First-principles data

- amorphous Ta2O5 capacitor with TiN(001) electrodes, Ta atom (bonded to 4 O at 1.72 to 1.94 Å; 3.0 Å into the amorphous Ta2O5 from the electrode's outer plane) in a stack: r2SCAN ΔSCF (remark: atoms' shifts narrowly missed their lab check; one small model of the interface; a final state screened by an electron from the metal, up to 1 eV under the poorly screened one; the oxide's binding energies are probably too high) Fermi-referenced Ta 4f binding energy of the solid minus the vacuum-referenced value for TaF5 gas -10.40 eV